{"formula": "YGe2SbTe5", "sg": "No. 156", "case": "neutral Te vacancy defect (next to 6 Ge), 36-atom simulation cell", "xc": "rev-vdW-DF2", "calculated width of the largest electronic gap close to E_F [eV]": 0.236, "calculated energy of the lowest unoccupied state relative to the highest occupied state [eV]": 0.236}